Calculated properties

Within DFT-LDA, trigonal Ti<sub>4</sub>Mo<sub>2</sub>CN (P-3m1, #164) (remark: doubtful: it includes the strain energy of another functional's geometry) is found to have an E<sub>f</sub> of -0.70 eV atom⁻¹.
Within PET-MAD-S 1.6 (machine-learned potential), rhombohedral MgPbO<sub>3</sub> (R3c, #161) (pressurized to 5 GPa) is found to have an atomic volume of 11.6 Å³/atom.
B1 AlN (biaxial ε<sub>∥</sub> = +1%, (111) plane) was studied in GGA-PBEsol, where its frequency of the lowest Γ-point optical mode (negative values denote imaginary frequencies) equals 442.4 cm⁻¹, its one-third of the trace of the high-frequency dielectric tensor equals 5.218, its long-wavelength index of refraction (isotropic average) equals 2.284 and its signed birefringence (n<sub>ε</sub> − n<sub>ω</sub>) equals -0.016. In the lab, unstrained AlN (P63mc) shows an electronic permittivity of 4.6 and a refractive index of 2.2.
Within PBE+D3(BJ), rhombohedral AgBiO<sub>2</sub> (R-3m, #166) (biaxially strained by +1.5% in the (0001) plane, cell otherwise fixed) is found to have a directionally averaged hole effective mass (harmonic mean) of 1.557 mₑ, a strain energy per atom of 4.499 meV per atom and a half-trace of the in-plane stress tensor (compression negative) of 2.446 GPa.